DFT results

Task: estimate the PBEsol on rescaled r²SCAN geometries result for the bound Cl–vacancy pair, with the vacancy on the Ti site, in titanium diboride in P6/mmm (Cl coordinated by 6 B and 2 Ti) (remark: not checked against measurements).
Answer: interstitial Cl–vacancy binding energy without zero-point correction (positive = attractive) 7.05 eV and trapping energy of interstitial chlorine at the vacancy (positive if trapping is favourable, including r2SCAN zero-point energy) 7.09 eV